Formula, Space group, Case, Functional, Remark, Result
α-elemental tin, -, "ε_[001] = -1.6%, uniaxial", PBE, -, "near-Fermi-level density of states (DOS, window half-width ≈ 0.2 eV) 0.085 states/eV per atom"
Zr₃CN, R3̄, -, PET-MAD-S 1.6 (machine-learned potential), without LO-TO splitting, highest optical phonon frequency at Γ 574 cm^-1
W3Sb7, Im-3m, -, SevenNet-0 (machine-learned potential), -, polycrystalline P-wave velocity 3.945 km s⁻¹; polycrystalline shear wave velocity 1.713 km s⁻¹; Debye temperature (elastic) 204.4 K
V2S5, Pmmn, -, PBE, -, volume per atom 28.4 Å³ per atom